First-principles data

We ran r2SCAN+U on CaCu3Ga2Nb2O12 (Pn-3) and found that its energy of formation is -2.20 eV/atom. When AuCr4Se8 (F-43m) is calculated with r²SCAN, the energy of formation is -0.62 eV/atom. When Ni3Pt4Ga2 (C2/m) is calculated with r²SCAN, the energy of formation is -0.37 eV/atom. When CrCo3As4 (Pm) is calculated with r²SCAN, the energy of formation is -0.20 eV/atom. We ran r2SCAN+U on MnF3 (P42/mnm) and found that its energy of formation is -2.73 eV/atom. In the lab, MnF3 (C2/c) shows a formation enthalpy of -1071.1 kJ/mol, or -2.7753 eV/atom (298 K). We ran r²SCAN on HfZr3P4 (P3m1) and found that its energy of formation is -1.53 eV/atom. When Ca2Zn3In5 (Ibam) is calculated with r²SCAN, the energy of formation is -0.33 eV/atom. We ran r²SCAN on Sc4AuS2 (Cmcm) and found that its energy of formation is -1.51 eV/atom. We ran r2SCAN+U on Cu3(PO4)F3 (R3) and found that its energy of formation is -1.68 eV/atom. We ran r²SCAN on Ca10Al3Ti4Ta3Si10O50 (P-1) and found that its energy of formation is -3.29 eV/atom. When Hf3SnB (Cmcm) is calculated with r²SCAN, the energy of formation is -0.57 eV/atom. When CaMgAu2 (P4/mmm) is calculated with r²SCAN, the energy of formation is -0.70 eV/atom. When Rb(O2)3F2 (C2/m) is calculated with r2SCAN+rVV10, the energy of formation is -0.67 eV/atom. When Y3CoSn3 (C2/m) is calculated with r²SCAN, the energy of formation is -0.68 eV/atom. We ran r²SCAN on KAg3Se2 (C2/m) and found that its energy of formation is -0.51 eV/atom. We ran r2SCAN+rVV10 on Cs3Ag2PuCl8 (C2/m) and found that its energy of formation is -1.87 eV/atom. We ran r2SCAN+U+rVV10 on NaCuCl3 (P-1) and found that its energy of formation is -1.25 eV/atom. When La2AgInTe5 (Cmc2_1) is calculated with r2SCAN+rVV10, the energy of formation is -1.15 eV/atom. We ran r²SCAN on Ac2Zn6Si3 (P-62m) and found that its energy of formation is -0.41 eV/atom. When PdZnIn4 (P4/mmm) is calculated with r²SCAN, the energy of formation is -0.26 eV/atom. When Cu2FeO2(BO3) (P1) is calculated with r2SCAN+U, the energy of formation is -1.56 eV/atom. When Ca6Rh2Pd (Immm) is calculated with r²SCAN, the energy of formation is -0.37 eV/atom. When Sr2CoCuP2 (P-6m2) is calculated with r²SCAN, the energy of formation is -0.83 eV/atom. We ran r²SCAN on PuMgBe2H8 (P-3) and found that its energy of formation is -0.25 eV/atom. When K2CrPN4 (I-4) is calculated with r²SCAN, the energy of formation is -0.60 eV/atom. When Sr2Au4Zn3Bi (P-4m2) is calculated with r²SCAN, the energy of formation is -0.52 eV/atom. We ran r²SCAN on Ag2Ir3O8 (C2/m) and found that its energy of formation is -0.61 eV/atom. We ran r²SCAN on NaUP3O11 (P21/c) and found that its energy of formation is -2.60 eV/atom. We ran r²SCAN on Y6Mg23Si (Fm-3m) and found that its energy of formation is -0.15 eV/atom. When BaSrAg5Al5 (Amm2) is calculated with r²SCAN, the energy of formation is -0.29 eV/atom. We ran r2SCAN+rVV10 on PaI2Br2 (Pbam) and found that its energy of formation is -1.35 eV/atom. When CsInF4·2H2O (C2/c) is calculated with r²SCAN, the energy of formation is -2.01 eV/atom.